low-density amorphous InGaZnO4 (5.53 g/cm³), 9 O atoms (those within 4 Å of the defect) at an O vacancy holding one H (charge +1; as H on metal; the missing O was bonded to 1 In and 2 Ga; nearest metals Ga at 1.8 Å, Ga at 1.8 Å, In at 2.2 Å, Zn at 3.4 Å and In at 3.4 Å) by r2SCAN (remark: not checked against measurements; a learned potential made the glass; without the cell's charged background, about 0.2 eV higher per unit of positive charge) -> mean O 1s binding energy shift in the initial-state approximation, relative to the same atoms without the defect 0.23 eV